Calculated properties

DFT (PBEsol) predicts that neutral V_Ir (next to 2 Ga and 10 Ir) in Ir2Ga (space group P2/m) (simulation box of 24 atoms) has a N(E) within ~0.4 eV of E_F of 0.630 states/eV per atom.

LAK gives Ga_Zn (14-fold site) in Rh3NiZn4 (space group P4/mmm) (with 25% gallium) a N(E) within ~0.4 eV of E_F of 0.441 states/eV per atom.

SG4 gives Sc5Si3 (space group P63/mcm) a N(E) within ~0.4 eV of E_F of 0.702 states/eV per atom.

SCAN gives neutral V_La in LaGa3 (space group P63/mmc) (simulation box of 24 atoms) a N(E) within ~0.4 eV of E_F of 0.402 states/eV per atom.

HSE06 hybrid DFT predicts that neutral O_i in V2ReMoS8 (space group Pmm2) (simulation box of 24 atoms) (remark: doubtful: the cells may be in different spin or electronic states, so their differences needn't come from the stated change) has a N(E) within ~0.4 eV of E_F of 0.216 states/eV per atom.

HSE06 hybrid DFT predicts that O_N (site 1 of 7) in Hf3Ti4N7 (space group R3m) (with 4.76% oxygen) has a N(E) within ~0.4 eV of E_F of 0.300 states/eV per atom.

DFT (PBEsol) gives TiHf2NbO8 (space group P1) a N(E) within ~0.4 eV of E_F of 0.455 states/eV per atom, a spin polarization near the Fermi level of 41.28 % and a maximum local spin moment of 0.352 μB.

r²SCAN+SOC predicts that neutral Sc_Hf in Sc4HfNi5 (space group P4/mmm) (simulation box of 40 atoms) has a N(E) within ~0.4 eV of E_F of 0.687 states/eV per atom.